HSE predicts that Mg<sub>6</sub>S<sub>5</sub> (space group C2/m, monoclinic) has a computed bandgap energy of 1.70 eV. PBEsol+U+D3(BJ) gives LiCuHfBr<sub>6</sub> (space group R3, rhombohedral) an orientationally averaged effective hole mass (harmonic average) of 1.009 m_0. HSE predicts that anti-rutile dititanium nitride (uniaxial ε_[110] = +1.5%, ε<sub>⊥</sub> = 0) has a lowest ω<sub>opt</sub>(Γ) (< 0 if imaginary) of 70.59 cm⁻¹. r2SCAN+D3(BJ) gives InGa<sub>2</sub>Te<sub>2</sub>Se (space group Cm, monoclinic) ((001)-plane biaxial strain: -3%) (remark: without LO-TO splitting) a highest optical phonon frequency at Γ of 286 cm⁻¹.